Computed values

Al₃InP₄ (#215), interstitial tantalum, chemically ordered alloy
functional: DD-RSH-CAM
distance between Ta and its nearest neighbor P in the +4 charge state: 2.36 angstrom
distance between Ta and its nearest neighbor Al in the +2 charge state: 2.65 angstrom
distance between Ta and its nearest neighbor Al in the +1 charge state: 2.59 angstrom
distance between Ta and its nearest neighbor Al in the 0 charge state: 2.59 angstrom
distance between Ta and its nearest neighbor Al in the -1 charge state: 2.56 angstrom